Calculated properties

Sn2BiSbTe5 (R3m) was studied in r2SCAN+rVV10, where its heat of formation equals -0.22 eV per atom.
Within DFT (LDA), orthorhombic WMo2 (Cmme) is found to have a near-Fermi-level density of states (DOS, window half-width ≈ 0.2 eV) of 0.590 states/eV per atom.
Within GW (G0W0 from r2SCAN), In2AlN3 (P63mc) is found to have a calculated band-gap energy of 1.35 eV.
Within DFT-PBEsol, Au3VTe4 (P-43m) (remark: doubtful) is found to have an electron band mass of 1.34 mₑ.
Within DFT-r2SCAN, tetragonal HfZrN2O (I4mm) (remark: without LO-TO splitting) is found to have a top zone-centre optical mode of 778 cm-1.
Within Stillinger-Weber (force field), Cd4Zn2SeS3Te2 (C2) is found to have a volume per atom of 26.2 Å³ per atom.
Within PET-MAD-S 1.6 (machine-learned potential), cubic PtAu3Al8 (Pm-3m) is found to have a bulk modulus B of 105 GPa.
hexagonal SrCuSi (P63/mmc) was studied in M06-SX, where its calculated band-gap energy equals 0.00 eV.
monoclinic SrZnTeO5 (C2/c) was studied in DFT-r2SCAN, where its volume per atom equals 13.6 Å³ per atom.
Within PET-OMAD-S (machine-learned potential), tetragonal InGa2Al2Sb5 (I-4m2) is found to have a second-order elastic constant C44 of 33.34 GPa, a Poisson's ratio from the Hill-averaged bulk and shear moduli of 0.273, an empirical Vickers hardness estimate of 3.840 GPa, a polycrystalline longitudinal sound velocity of 3.999 km/s, a transverse wave speed cT in a polycrystalline solid of 2.236 km/s and a Debye temperature (elastic) of 238.7 K.
tetragonal Mg2SiGeSb4 (I-4) was studied in SevenNet-l3i5 (machine-learned potential), where its heat of formation equals -0.05 eV per atom.
orthorhombic Sc3GeTe2 (Immm) (using the Sc3SiTe2 cell parameters) was studied in DFT-r2SCAN, where its mean distance to the closest neighbouring atom equals 2.783 Å and its mean Ge-site bond distance (CN = 6) equals 2.746 Å.
orthorhombic AgCu2Sn (Ama2) was studied in PET-MAD-S 1.6 (machine-learned potential), where its heat of formation equals 0.10 eV per atom.
monoclinic Ba2CdB2O6 (C2/m) was studied in DFT-r2SCAN, where its εs equals 11.9.
hexagonal BaPdP (P63/mmc) was studied in DFT-PBEsol (remark: doubtful), where its intrinsic resistivity at 300 K equals 35.9 μΩ-cm.
orthorhombic Sr2Bi2O7 (Imma) was studied in DFT-PBEsol, where its Voigt–Reuss–Hill shear modulus equals 60.80 GPa, its VRH-averaged elastic modulus E equals 154.6 GPa, its Poisson's ratio from the Hill-averaged bulk and shear moduli equals 0.271, its polycrystalline longitudinal sound velocity equals 5.236 km/s and its transverse wave speed cT in a polycrystalline solid equals 2.934 km/s.
rhombohedral MgPtO3 (R3c) was studied in DFT-r2SCAN, where its heat of formation equals -1.57 eV per atom.
Within PET-OMat-S (machine-learned potential), orthorhombic IrNiSi2 (Pmn21) is found to have a Voigt–Reuss–Hill shear modulus of 83.06 GPa, a VRH-averaged elastic modulus E of 216.8 GPa, a Poisson's ratio from the Hill-averaged bulk and shear moduli of 0.305, a polycrystalline longitudinal sound velocity of 5.610 km/s, a transverse wave speed cT in a polycrystalline solid of 2.970 km/s and a Debye temperature (elastic) of 414.7 K.
tetragonal Cs2CaCl2I2 (I4/mmm) was studied in DFT-r2SCAN, where its volume per atom equals 41.2 Å³ per atom.
hexagonal Sn2CSi (P-6m2) was studied in r2SCAN+SOC, where its near-Fermi-level density of states (DOS, window half-width ≈ 0.2 eV) equals 0.123 states/eV per atom.
trigonal KNaAsH (P3m1) was studied in DFT-HSE06, where its volume per atom equals 24.9 Å³ per atom.
trigonal CrTi2SiC4 (P3m1) was studied in DFT-PBEsol, where its frequency of the lowest Γ-point optical mode (negative values denote imaginary frequencies) equals 94.73 cm-1.
rhombohedral MgGe2 (R-3m) (using the MgSi2 cell parameters) was studied in vdW-DF2, where its near-Fermi-level density of states (DOS, window half-width ≈ 0.2 eV) equals 0.345 states/eV per atom and its ⟨vF⟩ equals 7.054 10⁵ m/s.
tetragonal MoCuAl4 (I4/mmm) (using the TiCuAl4 cell parameters) was studied in WC, where its near-Fermi-level density of states (DOS, window half-width ≈ 0.2 eV) equals 0.158 states/eV per atom.
tetragonal YCo2Ge2 (I4/mmm) was studied in AM05, where its calculated band-gap energy equals 0.00 eV.
Within DD-RSH-CAM, o-HfO2 (Pca21) (under biaxial strain of -2% in the (100) plane) is found to have a calculated band-gap energy of 7.21 eV. As measured, unstrained HfO2 (monoclinic, P21/c) has a band gap of 5.7 eV.
Within DFT-PBEsol, cubic Pt7Al (Fm-3m) is found to have a bulk modulus B of 271 GPa.
Within MACE-MPA-0 (machine-learned potential), rhombohedral CsRbK2CdAs2 (R3m) is found to have a heat of formation of -0.40 eV per atom.
Within HSE12s, monoclinic GaAl3PAs3 (Cm) is found to have a calculated band-gap energy of 2.06 eV.
Within DD-RSH-CAM, ilmenite-type LiNbO3 (+1% (0001) biaxial strain, out-of-plane dimension fixed) is found to have a calculated direct gap Eg,dir of 6.891 eV. In the lab, unstrained LiNbO3 (R3c) shows a smallest direct gap of 4.3 eV (single crystal, 298 K, direct transition).
hexagonal Sr3BAsO3 (P63/mmc) (using the Ca3BAsO3 cell parameters) was studied in HSEsol, where its calculated direct gap Eg,dir equals 2.962 eV.
trigonal V2TiSiC4 (P3m1) (using the Ta2TiSiC4 cell parameters) was studied in DFT-PBEsol, where its near-Fermi-level density of states (DOS, window half-width ≈ 0.2 eV) equals 0.623 states/eV per atom.